Calculations on the (010) surface of CuInSeS in Cc (4.0 Å film) with PBEsol yield an electron affinity of 4.02 eV.